zinc germanium dinitride (ZnGeN₂) [P6̄m2, hexagonal], at 1.5 GPa by PW91 => average DOS within approximately ±0.2 eV of the Fermi level 0.378 states/eV per atom
SrCaAsI [Pmm2, orthorhombic], +0.5% biaxial strain in the (001) plane by GGA-PBEsol => atomic volume 43 Å³/atom